Crystal	Case	Functional	Remark	¹¹⁵In quadrupole coupling C_Q (eQV_zz/h) [MHz]
underdense amorphous InGaZnO4 of density 4.75 g/cm³	In atom (bonded to 5 O; 3.08 Å from the defect) at interstitial H (charge +1; as a hydroxyl; nearest metals Ga at 2.2 Å, Zn at 2.3 Å, Zn at 2.4 Å, In at 3.1 Å and Ga at 3.1 Å)	HSE06 on r²SCAN geometries	such values missed their lab check, which had only other elements; a learned potential made the glass; includes a lasting rearrangement of the glass	-220